DFT results

Ru(0001) surface with a 1/4 ML p(2×2) oxygen adlayer in hcp hollow sites, surface Ru atom (bonded to 9 Ru, and to Cl of the adsorbate; 1.2 Å below the adsorbate-free surface's top heavy atom; one of 3 alike) beside reacted MoOCl4 (split into Cl3MoO (on O and Ru) and Cl (on Ru)), at a coverage of 0.99/nm² by r2SCAN ΔSCF on r2SCAN+rVV10 geometries (remark: its lab check passed, but had no case like this; other products may be lower) → Fermi-referenced Ru 3d5/2 XPS binding energy calibrated to a single measured peak 279.68 eV, Ru 3d5/2 core-level shift with respect to the substrate line -0.32 eV, initial-state contribution to the Ru 3d5/2 core-level shift relative to the substrate peak -0.29 eV, Ru 3d5/2 final-state shift vs. the substrate line -0.03 eV
bare RuAl(110) surface, surface Ru atom (bonded to 6 Al and 4 Ru, and to Cl of the adsorbate; level with the adsorbate-free surface's top heavy atom; one of 2 alike) beside intact adsorbed MoO2Cl2, at a coverage of 1.00/nm² by RPBE ΔSCF on r2SCAN+rVV10 geometries (remark: its lab check passed, but had no case like this; partly dissociated, with a bond stretched by over 18%; its calibration, in a metal, may not carry over; at best metastable, as a reacted form is lower) → Fermi-referenced Ru 3d5/2 XPS binding energy calibrated to a single measured peak 278.60 eV
α-cristobalite SiO2(101) with 4.9 single silanols per nm², Ru atom (in C2HO3Ru; bonded to 2 C and O, and to 2 O of the surface) of the adsorbed product of the step O-Ru(C5H5)(CO)2* + H2O → O-Ru(OH)(CO)2* + CpH (earlier: RuCpEt(CO)2 binds at O-H and loses Et as C2H6), coverage 0.61 per nm² by PBEsol ΔSCF on r2SCAN+rVV10 geometries (remark: its lab check passed, but had no case like this; its calibration, in a metal, may not carry over; the product may have lower forms; less sure for a transition metal in a compound) → ruthenium 3d5/2 ionisation energy referred to the adsorbate-free surface's vacuum level after calibration against a single measured line 289.05 eV
bare TiN(100) surface, Ru atom (bonded to 6 C, and to N of the surface) of intact adsorbed (benzene)(1,3-cyclohexadiene)ruthenium, at a coverage of 0.86/nm² by PBEsol ΔSCF on r2SCAN+rVV10 geometries (remark: its lab check passed, but had no case like this; partly dissociated, with a bond stretched by over 18%; its calibration, in a metal, may not carry over; less sure for a transition metal in a compound) → Fermi-referenced Ru 3d5/2 XPS binding energy calibrated to a single measured peak 279.94 eV